Crystal & Space group & Theory & Remark & Excess enthalpy over a mechanical mixture of Amm2 CrRu$_5$ and Amm2 CrIr$_5$ [meV per atom] \\
\hline
Ru$_2$Ir$_3$Cr & #38 & DFT-LDA & doubtful: it includes the strain energy of another functional's geometry & -90.97 \\